Calculated properties

formula  system  theory  remark  energy barrier for migration along [-101] of the pair formed by Si on a Rh site and a Rh vacancy [eV]  energy barrier for migration along [1-21] of the pair formed by Si on a Rh site and a Rh vacancy [eV]
in-plane Si diffusion at the Rh(111)/TiN(111) coincidence interface (N-terminated TiN)  matched at 16:13 surface cells, rotated by 13.9°, TiN strained by -0.4% and -0.4%  RPBE  the same calculation in r2SCAN missed its lab check; an idealized interface  1.20  1.20